Calculated properties

1. M'-YTaO4: Meep, on r2SCAN with the gap of HSE06 flat-lens zone efficiency η under 365 nm illumination 64 %
2. HfTiO4 in #14: Meep, on r2SCAN with the gap of HSE06 flat-lens zone efficiency η under 365 nm illumination 86 %
3. BiNbO4 in C2/c: Meep, on r2SCAN with the gap of HSE06 flat-lens zone efficiency η under 365 nm illumination 89 %
4. ScNbO4 in I41md, gap: HSE06, wavelength: 365, pitch: 164, height: 292: an index that was given by hand (remark: with an index that was given by hand) flat-lens zone efficiency η under 365 nm illumination 90 %, film RI at 365 nm 2.60, 365 nm k value of the film 0.00